Calculated properties

formula & space group & method & Im ε_inter at ħω = 0.5 eV & Im ε_inter at ħω = 0.75 eV & Im ε_inter at ħω = 1 eV & Im ε_inter at ħω = 1.25 eV & Im ε_inter at ħω = 1.5 eV & Im ε_inter at ħω = 2 eV \\
\hline
orthorhombic ScZr3Rh4 & Pmmm & r2SCAN & 47 & 31 & 22 & 18 & 14 & 10 \\